DFT results

At the HSE06-D3(BJ)//r²SCAN+rVV10 with a ωB97M-V cluster correction level, the etch step (*N)2SiF2 + HCl(g) + NH3(g) → (*N)SiClF2 + *NH + NH3(g) (HCl breaking the Si-N back bond, with NH3 as the proton's relay; once the site has reacted with 1 HF; the site also has a dative bond to *NH2) on β-Si3N4(0001) with 6.0 NH2 and 6.0 NH per nm² (1.50 nm² cell) (remark: not checked against measurements; a better way to the gas may need less; other bonds change too) shows a desorption energy of the gas-phase product of -0.01 eV.